First-principles data

[r2SCAN+rVV10 shifted to the HSE06 gap] C10H12N4O2SZn in P-1: refractive index at 589 nm for light polarized at 33° to b = 1.62, 589 nm refractive index for polarization 20° off the c-axis = 1.96, principal refractive index at 589 nm (32° from a) = 2.46